Simulation summary

NiInGe in P4/nmm by PET-MAD, harmonic, on a structure that the potential relaxed and DFT didn't => wavenumber of the lowest-lying q = 0 optical phonon computed with an ML potential (negative for an unstable mode) 91 1/cm, highest Γ-point phonon frequency without LO-TO splitting (machine-learning potential) 221 1/cm, minimum phonon frequency over cell-doubling q-points with a machine-learned interatomic potential (negative values denote imaginary frequencies) 53 1/cm, most negative phonon frequency (MLIP, 0 if no imaginary modes) 0 1/cm, maximum phonon frequency (machine-learning potential) 236 1/cm, mean phonon frequency ⟨ω⟩ (MLIP) 148 1/cm